Compound & Space group & System & Theory & Remark & Result \\
\hline
AlB2-type ScB2 & - & -1.5% [0001] uniaxial strain & rVV10 & - & DOS near EF (about ±0.2 eV) 0.303 states/eV per atom; Fermi velocity averaged over the Fermi surface 5.929 10⁵ m/s; total energy per atom referenced to zero strain 2.665 meV per atom; axial stress under uniaxial loading (tensile positive) -5.567 GPa \\
InTaO4 & Cmmm & +1.5% biaxial strain in the (001) plane & DFT (r2SCAN) & - & total energy per atom referenced to zero strain 5.353 meV per atom; half-trace of the in-plane stress tensor (compression negative) 4.887 GPa \\
LaCO & C2/m & - & MACE-MPA-0+D3(BJ) (machine-learned potential) & - & volume 17.2 Å3/atom \\
CaMgZn & I4mm & - & PET-OMat-S (machine-learned potential) & without LO-TO splitting & highest optical phonon frequency at Γ 213 1/cm \\
LaRhCo2 intermetallic & R-3m & - & hybrid DFT (HSE06) & without LO-TO splitting & highest optical phonon frequency at Γ 246 1/cm \\
MgNb2Rh3 intermetallic & P4/mmm & - & hybrid DFT (HSE06) & - & GH 52.39 GPa; Hill-averaged Young's modulus 143.1 GPa; elastic tensor component C11 211.1 GPa; elastic tensor component C12 175.6 GPa; elastic tensor component C13 142.9 GPa; elastic tensor component C33 260.8 GPa \\
Mo8Si3Ge & P422 & - & PET-MAD-S 1.6 (machine-learned potential) & - & volume 14.5 Å3/atom \\
Na2SrPbCl6 (sodium strontium lead chloride) & R3 & - & MACE-MPA-0 (machine-learned potential) & without LO-TO splitting & highest optical phonon frequency at Γ 211 1/cm \\